[r2SCAN+rVV10] 1T-HfTe₂ in P-3m1, isolated Mn solute atom (remark: it replaces Hf): ΔH_soln (at solute saturation) = 0.39 eV, volume difference relative to the pure host = -3.9 Å³ per solute atom, magnetic moment m of the solute = 3.9 Bohr magnetons
[DFT (r2SCAN)] ThAl3 in P63/mmc, (10-10) surface, ending in Th over Al: E_vac − EF = 3.1 eV
[hybrid DFT (HSE06)] 2H-WS₂, pair made of O incorporated on the S sublattice and Mo incorporated on the W sublattice: defect magnetic moment μ in the q = 0 state = 0 Bohr magnetons
[hybrid DFT (HSE06)] SrSc₂O₄(100) in Pnma, outermost layer Sr, subsurface O, from the bulk band edges: ionization energy = 4.9 eV
[r2SCAN with HSE06 band edges] BaCa₂(CO₃)₂F₂ in Cmcm, O vacancy defect, site multiplicity 16, Wyckoff letter h, frac. coords 0.2 0.16 0.13 (remark: further charges may be stable): emission bandwidth at room temperature for electron capture by a center of charge +1 = 1.07 eV
[r2SCAN with HSE06 band edges] α-Mg₂GeO₄, N incorporated on the O sublattice, 4c site (0.41, 0.25, 0.29): charge-state transition level (0/+1) referenced to the VBM = 1.10 eV, charge-state transition level (0/+1) under the CBM = 4.37 eV, charge-state transition level (-1/0) referenced to the VBM = 2.77 eV, charge-state transition level (-1/0) under the CBM = 2.70 eV
[r2SCAN with HSE06 band edges] NaVO₂F₂ in P2₁, antisite F on the O sublattice, Wyckoff position 2a (0.41, 0.51, 0.86) (remark: further charges may be stable; Its formation energy is below zero at every Fermi level, so either the crystal takes up this defect in bulk, or a competing phase that would limit it isn't listed): 0–0 transition energy for hole capture starting from charge state 0 = 2.61 eV, structural relaxation energy after a defect of charge 0 captures a hole = 1.12 eV, mean phonon energy of the q → q + 1 hole-capture transition with q = 0 = 73 meV, lower limit on the Huang–Rhys factor for hole capture by a center of charge 0 = 15.4, classical barrier for nonradiative hole capture in charge state 0 = 0.49 eV, vertical emission energy for radiative hole capture by the 0 state = 1.48 eV
[hybrid DFT (HSE06)] wolframite-type ZnWO₄(110), outermost layer O, subsurface O, from the bulk band edges: ionization energy = 9.6 eV